Simulation summary

Calculations on Zr2CN (space group P4/mmm) with r²SCAN yield a lowest optical-branch frequency at the BZ center (negative for an imaginary mode) of 212.5 1/cm.
With GGA-PBEsol, we obtain for Ga2AlN3 (space group P3m1, trigonal) (+2% biaxial strain in the (0001) plane) a lowest optical-branch frequency at the BZ center (negative for an imaginary mode) of 125.3 1/cm.
Calculations on chalcopyrite copper gallium diselenide (-1% uniaxial strain along [110]) with GGA-PBEsol yield a lowest optical-branch frequency at the BZ center (negative for an imaginary mode) of 63.14 1/cm.
With GGA-PBE, we obtain for SC16 copper(I) bromide a lowest optical-branch frequency at the BZ center (negative for an imaginary mode) of 42.08 1/cm.
With GGA-PBEsol, we obtain for BaSnHf2O6 (space group P4/mmm, tetragonal) a lowest optical-branch frequency at the BZ center (negative for an imaginary mode) of -130.6 1/cm.
With GGA-PBEsol, we obtain for ordered CuS0.5Se0.5 (space group R3m, rhombohedral) a lowest optical-branch frequency at the BZ center (negative for an imaginary mode) of 57.42 1/cm.
With GGA-PBE, we obtain for MgPb2S2Se (space group Immm, orthorhombic) (-1.2% biaxial strain in the (001) plane) a lowest optical-branch frequency at the BZ center (negative for an imaginary mode) of 52.91 1/cm.
With r²SCAN, we obtain for InGa2As2Sb (space group I-4m2, tetragonal) a lowest optical-branch frequency at the BZ center (negative for an imaginary mode) of 58.61 1/cm.